First-principles data

When an O atom (bonded to 1 In, 1 Ga and 2 Zn at 1.87 to 2.21 Å) in InGaZnO$_{4}$ (amorphous, low density, 5.24 g/cm³) (defect-free, quenched sample 2) is calculated with r2SCAN (remark: such values missed their lab check; a learned potential made the glass), the quadrupole coupling C_Q of ¹⁷O is 3.26 MHz and the field-gradient asymmetry η is 0.86.